Crystal, Case, Method, Remark, Ground-state C partial charge from intrinsic atomic orbitals [e]
nitrided SiO2/4H-SiC(11-20), C atom (bonded to 3 Si at 1.78 to 1.79 Å; 0.0 Å from the defect's centre; 0.7 Å into the 4H-SiC from the interface) at a C dangling bond (backed by three Si) (charge -1; 0.7 Å into the 4H-SiC from the interface) in a stack, HSE06 hybrid DFT, one small model of the interface, -1.25